Calculated properties

r2SCAN meta-GGA run on YBiSc2(BO3)4 (R-3), (01-18) surface finished: ionisation energy = 6.55 eV
r2SCAN meta-GGA run on CsBaTa2O6F (P4/mmm), (001) surface finished: ionisation energy = 4.02 eV